First-principles data

r²SCAN run on Al (aluminium) (Fm-3m, No. 225), brittle cleavage along a (111) sheet of Pb solutes occupying Al lattice sites, Pb coverage 3.63 atoms nm⁻² or 1 per 4 primitive 1×1 cells, no net cell charge, cleavage through a 2.30 Å interlayer gap, Pb on the relaxed free surface after separation finished: Bader charge on Pb = -0.12 e, shortest lead-aluminum distance = 3.121 Å, signed perpendicular distance Δz of Pb above the outermost atom of the host = 1.34 Å
r2SCAN+rVV10 run on single Pb atom on free-standing monolayer 1H-MoS₂ with a V_MoS6 vacancy complex (one Mo and its six S neighbours missing), at its adsorption site finished: Bader charge of Pb = -0.25 e, Hirshfeld moment on Pb = 0.01 μB, net magnetic moment (spin) = 2 μB, r_min(Pb–Mo) = 3.02 Å
r²SCAN run on Pb atom dissolved interstitially in amorphous Si₃N₄, 0 charge state, average over supercells (remark: a learned potential made the glass; the guest binds to a flaw of the glass in some cells) finished: Q_Bader(Pb) at the initial minimum of the migration path = 1.23 e, total magnetic moment in the initial state of migration = 0 μB, nearest-neighbour distance of Pb in the initial state of migration = 2.37 Å, strain energy of the glass in the initial state of migration = 4.55 eV
r²SCAN run on m-zirconium(IV) oxide, lead-on-zirconium substitution, charge -2, atom: Pb with 7 O at 2.26 to 2.56 Å, part of the defect finished: ground-state q_Bader(Pb) = 1.44 e